Simulation summary

YAl3N4 (Cm), Mn on Y's site, an ordered alloy; DD-RSH-CAM; d_min(Mn–N), q = -1: 2.05 Å; manganese displacement from the lattice site in the -1 charge state: 0.05 Å
β-silicon nitride, Mn-for-Si substitution; DD-RSH-CAM; d_min(Mn–N), q = +3: 1.80 Å; manganese displacement from the lattice site in the +3 charge state: 0.09 Å; d_min(Mn–N), q = +2: 1.81 Å; manganese displacement from the lattice site in the +2 charge state: 0.07 Å; d_min(Mn–N), q = +1: 1.81 Å; manganese displacement from the lattice site in the +1 charge state: 0.07 Å